When gaseous CoCp(NCMe)⁻ (doublet, anion of: (acetonitrile)(cyclopentadienyl)cobalt) is calculated with ωB97X-D3(BJ), the shortest central atom–ligand distance d(Co–C) is 2.141 Å, the longest Co–C distance from the central atom to a ligand is 2.173 Å, the d(Co–N) is 1.902 Å and the Cp–Co–N bond angle is 157 degrees.